At the r2SCAN+rVV10 with HSE06 band edges level, a MoSi2N4/PtS2 van der Waals heterostructure shows a conduction band lineup (MoSi2N4 measured from PtS2) of 0.690 eV.

At the r2SCAN+rVV10 with HSE06 band edges level, MgCl2 on GaS shows a conduction band lineup (MgCl2 measured from GaS) of 1.74 eV.